Computed values

| Formula | Symmetry | System | Functional | Cross-section at the first peak of the Be K edge by the Bethe-Salpeter equation [Mb] |
|---|---|---|---|---|
| Be6CH4Cl12 | I-43m | element: Be | the Bethe-Salpeter equation for an X-ray absorption spectrum (on r2SCAN's bands) | 28.5 |